First-principles data

* AgGe3La2Zn4 in No. 115: r²SCAN real part ε_1 of the complex permittivity for 633 nm light 4.5, imaginary permittivity ε″ at 633 nm 25
* AgInRhSc in No. 216: r²SCAN real part ε_1 of the complex permittivity for 633 nm light -0.08, imaginary permittivity ε″ at 633 nm 11